First-principles data

At the transition-state theory on optB88-vdW//r2SCAN+rVV10 level, tetrakis(dimethylamido)hafnium adsorbed on a full inhibitor layer of methanethiol (bound by MeSH → CH3S* + ½ H2; 8.1 per nm²), less one molecule per cell, on clean W(110) surface (1.48 nm² supercell, gas pressure 10 Pa) (remark: not checked against measurements; the reference layer relaxed to a lower form; with estimated vibrations) shows a log10 of the equilibrium fractional coverage by the intact molecule, ignoring reactions (250 °C) of -6.7. According to transition-state theory on HSE06-D3(BJ)//r2SCAN+rVV10, tetrakis(dimethylamido)hafnium adsorbed on a full inhibitor layer of trimethoxy(propyl)silane (bound by Si(nPr)(OMe)3 + H* → SiC5H13O2* + CH4O; 2.8 per nm²) on a-SiO2 (4.1 OH/nm²) (1.45 nm² supercell, gas pressure 10 Pa) (remark: not checked against measurements; one patch of a glass that a learned potential made; the slab has a lower form; with estimated vibrations) has a log10 of the equilibrium fractional coverage by the intact molecule, ignoring reactions (250 °C) of -9.1. At the transition-state theory on rev-vdW-DF2//r2SCAN+rVV10 level, H2O adsorbed on a full inhibitor layer of methoxytrimethylsilane (bound by SiMe3(OMe) + H* → SiC3H9* + CH4O; 2.5 per nm²) on amorphous HfO2 with 6.7 OH per nm² (1.19 nm² cell, gas at 10 Pa) (remark: r2SCAN+rVV10 missed its lab check on layers' densities and losses; one patch of a glass that a learned potential made) shows a log10 of the equilibrium fractional coverage by the intact molecule, ignoring reactions (250 °C) of -4.6. At the transition-state theory on rev-vdW-DF2//r2SCAN+rVV10 level, RuO4 adsorbed on a full inhibitor layer of trichloro(propyl)silane (bound by Si(nPr)Cl3 → SiC3H7Cl2* + Cl*; 1.7 per nm²) on clean (100) surface of TiN (1.78 nm² supercell, gas pressure 10 Pa) (remark: not checked against measurements; its electronic state is in doubt; with estimated vibrations) shows a log10 of the equilibrium fractional coverage by the intact molecule, ignoring reactions (250 °C) of 0.0. At the transition-state theory on r2SCAN+rVV10 level, NH3 adsorbed on a full inhibitor layer of aniline (bound by aniline → C6H6N* + ½ H2; 1.9 per nm²) on bare Ru(0001) (1.57 nm² cell, gas at 10 Pa) (remark: this method missed its lab check on layers' densities and losses) shows a log10 of the equilibrium fractional coverage by the intact molecule, ignoring reactions (250 °C) of -3.9. At the transition-state theory on optB88-vdW//r2SCAN+rVV10 level, trichloro(cyclopentadienyl)hafnium adsorbed on beta-Si3N4 (0001) with 6.0 OH and 6.0 NH groups per nm² (1.50 nm² supercell, gas pressure 10 Pa) (remark: not checked against measurements; includes a surface proton's move; the slab has a lower form) shows a log10 of the equilibrium fractional coverage by the intact molecule, ignoring reactions (250 °C) of -3.5.